DFT results

The reaction Si2H6(g) → SiH3* + SiH3* (dissociative adsorption; the two halves go to the two atoms of one dimer) at whichever two nearby dimer atoms give the lowest path (bare Si and bare Si) on bare Si(001)-(2×1) surface, biaxial strain +1.5% (in-plane supercell area 2.44 nm²) was studied in RPBE//r2SCAN+rVV10 (remark: r2SCAN+rVV10 missed its lab check on barriers; a lower path may exist), where its activation energy with respect to the adsorbed reactant equals 0.63 eV, its ΔETS with reactants at infinite separation as reference equals 0.67 eV, its barrier for the reverse reaction equals 2.50 eV and its overall kinetic barrier (largest cumulative energy climb between any state and a later one) equals 0.67 eV.
The reaction O-H* + (O)2Sn(NMe2)2* → (O)3Sn(NMe2)* + HNMe2 (later ligand exchange; following O-H* + Sn(NMe2)4 → O-Sn(NMe2)3* + HNMe2 and then O-H* + O-Sn(NMe2)3* → (O)2Sn(NMe2)2* + HNMe2; the grafted Sn is bonded to two O of the surface) on amorphous SiO2 with 4.1 OH/nm² (in-plane supercell area 1.45 nm²) was studied in ωB97M-V//r2SCAN+rVV10 (remark: r2SCAN+rVV10 missed its lab check on barriers; may be largely strain; one patch of a glass that a learned potential made), where its reaction barrier equals 0.30 eV, its ΔE‡_rev (adsorbed products) equals 1.25 eV and its effective energy barrier including the desorption step (largest climb from any state to any later state) equals 1.45 eV.
The reaction GeH4(g) → GeH3* + H* (dissociative adsorption) at the two atoms of one dimer (bare Si and bare Si) on clean Si0.5Ge0.5(001)-2×1, strained to the lattice of Si (−2.0%) (2.36 nm² cell) was studied in HSE06-D3(BJ)//r2SCAN+rVV10 (remark: r2SCAN+rVV10 missed its lab check on barriers; one random arrangement of the alloy), where its activation energy with respect to the adsorbed reactant equals 0.59 eV, its ΔETS with reactants at infinite separation as reference equals -0.10 eV, its barrier for the reverse reaction equals 2.27 eV and its overall kinetic barrier (largest cumulative energy climb between any state and a later one) equals 0.59 eV.
Within rev-vdW-DF2//r2SCAN+rVV10, the reaction CCTBA → Co2(CO)6* + C6H10* (CCTBA = dicobalt hexacarbonyl tert-butylacetylene) on bare (0001) face of ruthenium (in-plane cell area 1.01 nm²) (remark: r2SCAN+rVV10 missed its lab check on barriers; a higher saddle may lie on the way; crowded by its periodic images; the adsorbed molecule has a nearly broken bond; the saddle covers only part of the step; the saddle may be that of another motion) is found to have an energy barrier with respect to the adsorbed state of 0.57 eV.
The etch step *MoOF3 + *F → MoOF4(g) (the Mo is an adatom, and takes F from the terrace) on Mo(110) with 0.9 F per nm² on its terrace (1.12 nm² cell) was studied in r2SCAN+rVV10 (remark: not checked against measurements; a lower path may exist; other bonds change too), where its activation energy Ea equals 0.77 eV, its barrier for the reverse step, starting from the adsorbed products equals 0.84 eV and its overall activation barrier including product desorption (maximum energy increase from any state to a subsequent one) equals 4.80 eV.
Within HSE06-D3(BJ)//r2SCAN+rVV10, the reaction O-H* + O-GaMe2* → (O)2GaMe* + CH4 (later ligand exchange; following O-H* + GaMe3 → O-GaMe2* + CH4; the grafted Ga is bonded to one O and one OH of the surface) on α-phase Al2O3(0001) surface after hydroxylation, with an areal density of bridging OH of 15.3 nm⁻² (in-plane supercell area 1.37 nm²) (remark: r2SCAN+rVV10 missed its lab check on barriers) is found to have a reaction barrier of 1.38 eV and a ΔE‡_rev (adsorbed products) of 1.94 eV.
Within r2SCAN+rVV10, the ligand transfer F* + BCl3 → Cl* + BFCl2, which hands Cl to a top Si atom (originally bonded to 3 N and 1 F) on β-Si3N4(0001) (θ_F = 6.0 nm⁻², θ_NH = 6.0 nm⁻²) (1.50 nm² slab cell) (remark: this method missed its lab check on barriers) is found to have a reaction barrier with respect to the adsorbed reactant of 1.57 eV, a saddle-point energy relative to the separated reactants of 1.19 eV, a barrier for the reverse step, starting from the adsorbed products of 1.43 eV and an overall activation barrier including product desorption (maximum energy increase from any state to a subsequent one) of 1.57 eV.
The etch step HCl(g) → Cl (on 1 Ti) + H (on 1 O) (HCl splitting its H-Cl bond, starting over Ti and O) on hydroxylated anatase TiO2(001) surface with 4.7 terminal OH per square nanometre (1.28 nm² slab cell) was studied in ωB97M-V//r2SCAN+rVV10 (remark: not checked against measurements), where its reaction barrier with respect to the adsorbed reactant equals 0.35 eV, its saddle-point energy relative to the separated reactants equals 0.08 eV, its reverse activation barrier, Ea,rev equals 0.51 eV and its overall barrier height, max(Ej − Ei) for state j after state i equals 0.35 eV.
Within r2SCAN+rVV10, the reaction SiH3Cl(g) → SiH3* + Cl* (dissociative adsorption; SiH3 goes to the C atom and Cl to the Si atom) at two bonded surface atoms (bare Si and bare C) on otherwise hydrogen-covered 4H-SiC(11-20) (in-plane supercell area 1.07 nm²) (remark: this method missed its lab check on barriers; no saddle was found; the barrier from the intact adsorbed state is unknown) is found to have an activation energy from the start of the reaction path of 0.00 eV.
Within RPBE//r2SCAN+rVV10, the etch step CF4(g) → CF3 (on 1 O) + F (on 1 Ga and 1 Zn) (CF4 breaking its C-F bond) on pristine amorphous InGaZnO4 (A_cell = 1.16 nm²) (remark: not checked against measurements; one patch of a glass that a learned potential made) is found to have a reaction barrier measured from the adsorbed initial state of 2.04 eV, a saddle-point energy relative to the separated-reactant asymptote of 2.29 eV, a reverse activation barrier of 3.12 eV and an Ea,overall (largest value of later-state energy minus earlier-state energy) of 2.29 eV.
Within ωB97M-V//r2SCAN+rVV10, the reaction RuO4 → RuO4 (which only trades O with the surface, and is left with no bond to it) on a-WO3 surface (4.1 OH nm⁻²) representing the native oxide of tungsten (in-plane cell area 1.46 nm²) (remark: r2SCAN+rVV10 missed its lab check on barriers; its electronic state is in doubt; one patch of a glass that a learned potential made; the saddle covers only part of the step; the saddle may be that of another motion) is found to have an energy barrier with respect to the adsorbed state of 1.46 eV and a ΔE‡ relative to the separated reactants of 0.81 eV.
Within RPBE//r2SCAN+rVV10, the reaction Al(iBu)3 → C12H26Al* + H* (by C-H scission; Al(iBu)3 = triisobutylaluminium) on bare W(110) (1.48 nm² cell) (remark: r2SCAN+rVV10 missed its lab check on barriers) is found to have an energy barrier with respect to the adsorbed state of 0.50 eV and a ΔE‡ relative to the separated reactants of 0.49 eV.
Within rev-vdW-DF2//r2SCAN+rVV10, the etch step (*Ge)2GeF2 + HF(g) + H2O(g) → (*Ge)GeF3 + *GeH + H2O(g) (HF breaking the Ge-Ge back bond, with H2O as the proton's relay; once the site has reacted with 1 HF) on H/Ge(100)-(2×1) with H-Ge-Ge-H dimers (A_cell = 1.28 nm²) (remark: r2SCAN+rVV10 missed its lab check on barriers; a lower path may exist) is found to have a reaction barrier measured from the adsorbed initial state of 1.57 eV, a saddle-point energy relative to the separated-reactant asymptote of 0.64 eV and a ΔE‡_rev (adsorbed products → TS) of 0.98 eV.
Within RPBE//r2SCAN+rVV10, the reaction O-H* + ZnEt2 → O-ZnEt* + C2H6 (first ligand exchange) on hydroxylated ZnO (wurtzite) (0001), 5.6 bridging OH/nm^2 (in-plane supercell area 1.08 nm²) (remark: r2SCAN+rVV10 missed its lab check on barriers; a barrierless path may exist; a higher saddle may lie on the way; the polar slab has an unscreened field) is found to have a forward barrier from an intermediate state of 0.78 eV, a ΔETS with reactants at infinite separation as reference of 0.43 eV and a ΔE‡_rev (adsorbed products) of 1.20 eV.
The ligand transfer F* + BCl3 → Cl* + BFCl2, which hands Cl to a top Zr atom (originally bonded to 6 F; already with 2 Cl in place of as many F) on β-ZrF4(100) (1.54 nm² cell) was studied in HSE06-D3(BJ)//r2SCAN+rVV10 (remark: r2SCAN+rVV10 missed its lab check on barriers), where its reaction barrier with respect to the adsorbed reactant equals 0.90 eV, its saddle-point energy relative to the separated reactants equals 0.42 eV and its backward barrier from an intermediate equals 0.20 eV.
Within optB88-vdW//r2SCAN+rVV10, the reaction Mo(cht)(CO)3 → C10H7MoO3* + H* (by C-H scission, on the surface's metal atoms; Mo(cht)(CO)3 = tricarbonyl(cycloheptatriene)molybdenum) at a full inhibitor layer of butanal (bound by butanal → C4H7O* + ½ H2; 5.6 per nm²) on bare TiN(100) (1.78 nm² cell) (remark: not checked against measurements; a higher saddle may lie on the way; its electronic state is in doubt) is found to have an energy barrier with respect to the adsorbed state of 3.97 eV.
Within optB88-vdW//r2SCAN+rVV10, the reaction HfCp2Me2 → Hf(C5H5)2Me* + Me* (HfCp2Me2 = bis(cyclopentadienyl)dimethylhafnium) on amorphous HfO2 with 6.7 OH/nm² (in-plane cell area 1.19 nm²) (remark: r2SCAN+rVV10 missed its lab check on barriers; a lower path may exist; one patch of a glass that a learned potential made) is found to have an energy barrier with respect to the adsorbed state of 1.42 eV and a ΔE‡ relative to the separated reactants of 0.09 eV.
Within ωB97M-V//r2SCAN+rVV10, the reaction N-H* + Ru(PhEt)(Et-chd) → N-Ru(PhEt)(Et-chd·H)* (Ru(PhEt)(Et-chd) = (1-ethyl-1,4-cyclohexadiene)(ethylbenzene)ruthenium) on AlN(0001) with three NH2 and one NH3 per four surface Al atoms (in-plane cell area 1.00 nm²) (remark: r2SCAN+rVV10 missed its lab check on barriers; a lower path may exist; crowded by its periodic images; the polar slab has an unscreened field) is found to have an energy barrier with respect to the adsorbed state of 3.09 eV.
Within r2SCAN+rVV10, the reaction H2O(g) + CH3* → OH* + CH4(g) (exchange with a surface group; the molecule's H atom bonds to the surface group's C atom, and the rest of the molecule stays on the surface) at a surface Ga atom on otherwise clean GaN(11-20) (H adsorbed on a neighboring N atom, simulation cell of 1.14 nm²) (remark: not checked against measurements; the saddle covers only part of the step) is found to have a ΔE‡ relative to the adsorbed reactants of 1.33 eV, a saddle-point energy relative to the reactant asymptote of -0.33 eV and an overall Ea (max. rise from any state to a later state, incl. desorption) of 1.46 eV.
The reaction O-H* + MoO2Cl2 → O-MoOCl2(OH)* on amorphous MoO3 slab with a surface OH density of 4.1 per nm², modeling the native oxide on molybdenum (in-plane cell area 1.46 nm²) was studied in HSE06-D3(BJ)//r2SCAN+rVV10 (remark: r2SCAN+rVV10 missed its lab check on barriers; an approximate top, which may be no true saddle; one patch of a glass that a learned potential made), where its energy barrier with respect to the adsorbed state equals 0.69 eV and its ΔE‡ relative to the separated reactants equals -0.13 eV.
The reaction Si-O + HF → Si-F + H-O of one molecule with one Si-O bond in amorphous Si40O70 (SiOₓ, x = 1.75) (at the bond giving the lowest saddle point located) was studied in r2SCAN on r2SCAN+rVV10 geometries (remark: barely checked against measurements; the glass is a bond-switching model; probably about 0.2 eV too low, to judge by coupled cluster on molecules), where its reaction barrier measured from the molecule's most stable state beside the bond equals 0.68 eV.
The reaction Si(nPr)(OMe)3 → Si(nPr)(OMe)2* + OMe* (Si(nPr)(OMe)3 = trimethoxy(propyl)silane) on OH-covered Cu2O(100) (5.6 bridging OH per nm²), a model for native Cu oxide (in-plane cell area 1.43 nm²) was studied in HSE06-D3(BJ)//r2SCAN+rVV10 (remark: r2SCAN+rVV10 missed its lab check on barriers; a lower path may exist), where its energy barrier with respect to the adsorbed state equals 1.30 eV and its ΔE‡ relative to the separated reactants equals 0.11 eV.
Within PBE0-D3(BJ) on r2SCAN+rVV10 geometries, the reaction Si-N + H2O → Si-OH + H-N of one molecule with one Si-N bond in amorphous SiBCN network in which 8% of the atoms are hydrogen (simulation cell Si28B24N54C8H10) (mean of representative bonds, n = 3) (remark: barely checked against measurements; the glass is a bond-switching model; this glass's gap and easiest reactions may be those of defects; probably about 0.2 eV too low, to judge by coupled cluster on molecules; many such bonds gave no path; at some sites the attacked bond doesn't fully break; at some sites it includes the molecule's move from another atom, where it may react more easily) is found to have a reaction barrier measured from the molecule's most stable state beside the bond of 1.61 eV.
Within RPBE//r2SCAN+rVV10, the reaction thiophene → C4H3S* + H* (by C-H scission) on bare (111) face of copper (in-plane cell area 0.88 nm²) (remark: r2SCAN+rVV10 missed its lab check on barriers) is found to have an energy barrier with respect to the adsorbed state of 1.44 eV and a ΔE‡ relative to the separated reactants of 1.96 eV.
Within rev-vdW-DF2 on r2SCAN+rVV10 geometries, the reaction Si-N + H2S → Si-SH + H-N of one molecule with one Si-N bond in a-SiCN:H (39 at.% H, Si36N22C28H54) (one typical site, d(Si–N) = 1.81 Å, ∠Si–N–Si = 109° and 123° to this bond, attacked Si coordination 1 H + 1 N + 2 C, leaving N coordination 3 Si) (remark: barely checked against measurements; the glass is a bond-switching model; probably about 0.2 eV too low, to judge by coupled cluster on molecules) is found to have a reaction barrier measured from the molecule's most stable state beside the bond of 1.12 eV.
Within HSE06-D3(BJ)//r2SCAN+rVV10, the reaction OH* + aniline → NHPh* + H2O (surface group's replacement) on hydroxylated MgO(111) with a bridging OH surface density of 13.1 per nm² (in-plane supercell area 0.91 nm²) (remark: not checked against measurements; a lower path may exist; the product isn't quite the equation's) is found to have an activation energy with respect to the adsorbed reactant of 2.73 eV, a ΔETS with reactants at infinite separation as reference of 2.01 eV and a ΔE‡_rev (adsorbed products) of 0.11 eV.